compound	space group	system	functional	remark	formation energy from the elements [eV per atom]	measured
RbAu2PSe4	I222	-	DFT (PBEsol)	-	-0.32	-
zinc(II) bromide	I-42d	-	hybrid DFT (HSE06)	-	-1.10	ZnBr2 (I41/acd): formation enthalpy = -78.6 kcal/mol (298 K)
InB4N4P	R3m	-	hybrid DFT (HSE06)	-	-0.14	-
AlIn3NPAs2	Pmm2	-	DFT (r2SCAN)	-	-0.30	-
SnNi2Se2S	C2/m	-	DFT (LDA)	doubtful: it includes the strain energy of another functional's geometry	-0.36	-
Ge4S6TeSe	-	atomically thin sheet	hybrid DFT (HSE06)	doubtful: it includes the strain energy of another functional's geometry	-0.14	-
Li4ZnN2	R-3m	-	DFT (LDA)	doubtful: it includes the strain energy of another functional's geometry	-0.56	-
NbMoS2Se2	Imm2	-	r2SCAN+rVV10	-	-1.01	-
Hf3Ti2In3	P63/mcm	-	DFT (r2SCAN)	-	-0.22	-
Nb6MoRu	I4/mmm	-	DFT (r2SCAN)	-	-0.17	-
RuAl2	Fddd	-	PET-OMat-S+D3(BJ) (machine-learned potential)	-	-0.68	-
Pd7SnP2	Fmmm	-	PET-OMat-S (machine-learned potential)	-	-0.52	-
LaPd4Sn2	I4/mcm	-	hybrid DFT (HSE06)	doubtful: it includes the strain energy of another functional's geometry	-0.91	-
Sr3Cu2Ge3	Cmcm	-	AM05	doubtful: it includes the strain energy of another functional's geometry	-0.45	-
ordered Si0.5Ge0.25Sn0.25	Ama2	-	r2SCAN-L	-	0.17	-
Sc2Pd2Ga	Immm	-	SevenNet-0 (machine-learned potential)	-	-0.86	-
Mg2La3In4	C2/m	-	hybrid DFT (HSE06)	doubtful: it includes the strain energy of another functional's geometry	-0.57	-
Sb2STe2	Pm	atomically thin sheet, 1 layer	MACE-MPA-0+D3(BJ) (machine-learned potential)	-	-0.11	-
Pd3Au3Cu2	Immm	-	PET-MAD-S 1.6 (machine-learned potential)	-	-0.11	-
CsRbK2Ca4Sb4	I4mm	-	vdW-DF2	-	-0.96	-
Sn4Te5	P-3m1	-	rev-vdW-DF2	-	-0.26	-
Zr3CP	Cmcm	-	DFT (r2SCAN)	-	-1.21	-
Au2In2BiSb	P-4m2	-	r2SCAN+rVV10	doubtful: it includes the strain energy of another functional's geometry	-0.09	-
HfTa2Te6	C2/m	atomically thin sheet, 1 layer	DFT (LDA)	doubtful: it includes the strain energy of another functional's geometry	-0.39	-
Pt2AgGa2	P4/mbm	-	DFT (r2SCAN)	-	-0.52	-
Li3Ta2NbCo3Al3	Imm2	-	DFT (PBEsol)	-	-0.35	-
Mg3LaY2Ag3	Amm2	-	DFT (PBEsol)	-	-0.28	-
Mo3WSi4Ge4	Immm	-	optPBE-vdW	doubtful: it includes the strain energy of another functional's geometry	-0.12	-
Ni3Co	P63/mmc	-	DFT (LDA)	doubtful: it includes the strain energy of another functional's geometry	0.04	-
Sc8Sn3GeN2	Amm2	-	DFT (r2SCAN)	-	-1.18	-
caesium magnesium bromide	P63/mmc	-	MS-PBEl	-	-1.74	-
Sr2Hg4In2BiSb	Cm	-	r2SCAN+rVV10	doubtful: it includes the strain energy of another functional's geometry	-0.43	-